According to MACE-MPA-0 (machine-learned potential), Ru3CuAl6 [Amm2] has a volume of 14 Å³ per atom.
At the DFT-r2SCAN level, V_Nb (q = 0) in NbSi7C8 [P-4m2] (64 atoms/cell) shows an average displacement of first-nearest-neighbor atoms away from the defect site of 0.034 Å and a greatest distance moved by any host atom of 0.088 Å.
According to PET-OMAD-S (machine-learned potential), VMo2B2 [P4/mbm] has a bulk modulus B of 276 GPa.
At the DFT-PBEsol level, a neutral K vacancy (8-fold site) in K4PbF6 [R-3c] (44-atom cell) shows an average displacement of first-nearest-neighbor atoms away from the defect site of 0.304 Å and a greatest distance moved by any host atom of 0.680 Å.
According to DFT-HSE06, Ag_Cu (site 1 of 5) in AuCu5Sn3Bi3 [P3m1] (1 out of 15) has a near-Fermi-level density of states (DOS, window half-width ≈ 0.4 eV) of 0.349 states/eV per atom.
At the DFT-HSE06 level, a neutral Se vacancy (site 3 of 3) in a sheet of Hf3TiS5Se3 (36-atom cell) (remark: doubtful: a hybrid seldom loses a moment, so this one has probably kept a false state from its start) shows a theoretical widest band gap in the vicinity of the Fermi level of 1.161 eV, a total spin moment per cell of 0.000 Bohr magnetons and a max. atomic spin moment ms of 0.001 Bohr magnetons.
At the r²SCAN+D3(BJ)-ATM level, V_Sn (q = 0) in Ti6Sn2O [Fm-3m] (36 atoms/cell) shows a near-Fermi-level density of states (DOS, window half-width ≈ 0.4 eV) of 0.932 states/eV per atom.
According to PET-OMat-S (machine-learned potential), Fe2Co4CGe2 [I4/mmm] has an E_f of -0.1 eV atom⁻¹.
At the DFT-r2SCAN level, the (100) surface of RbCuO2 [Cmcm] (4.9 Å film) shows a surface energy of 0.2 J m-2.
According to HISS, a HoOH(110) slab [F-43m] (3.7 Å thick film) has a magnetic moment of 1.3 μB per atom.
According to r²SCAN+rVV10, CdSnSCl2 [Cmcm] has a cell parameter a of 3.978 Å, a b lattice parameter of 12.96 Å and a lattice constant c of 9.571 Å.
According to MACE-MPA-0 (machine-learned potential), Nb8NiPt3 [C2/m] has a volume of 17 Å³ per atom.